Computed values

At the r2SCAN+rVV10 level, a free-standing (111) film of 3 cation layers cut from polar orthorhombic (Pca21) HfO2 (polar axis c, with 4 × (O replaced by 2 F) on each face per 45 Å² cell) (remark: not checked against measurements; it may have no barrier to the lower form; only metastable) shows an average bond length of 3-fold coordinated O at the positive polar surface of 2.05 Å, an average Bader charge on O atoms bonded to 3 cations at the positively polarized surface of -1.25 e, an average bond length of 4-fold coordinated O at the positive polar surface of 2.19 Å and an average Bader charge on O atoms bonded to 4 cations at the positively polarized surface of -1.33 e.

According to r2SCAN+rVV10, a Pbcn GeO₂ (001) slab model (α-PbO₂ prototype, 6 cation layers, no substrate) (clean slab, indexed to a 4.3 × 5.3 × 4.8 Å bulk cell) (remark: not checked against measurements) has an average surface M–O_3c bond length of 1.90 Å and an average Bader charge on surface O atoms bonded to 3 cations of -1.27 e.